Computed values

an AbA CaC AbA BcB AbA BcB-stacked 6-layer MoS$_2$ (registry given bottom first, anions in caps) was studied in HSE06 on r2SCAN+rVV10 geometries (remark: not checked against measurements), where its layer 5 character of the conduction-band minimum (bottom layer = 1) equals 0.00 % and its layer 6 character of the conduction-band minimum (bottom layer = 1) equals 0.00 %.
a 6-layer stack of BN in Ab Bc Ca Ab Bc Ab stacking (registry given bottom first, anions in caps) was studied in HSE06 on r2SCAN+rVV10 geometries (remark: not checked against measurements), where its layer 5 character of the conduction-band minimum (bottom layer = 1) equals 40 % and its layer 6 character of the conduction-band minimum (bottom layer = 1) equals 6 %.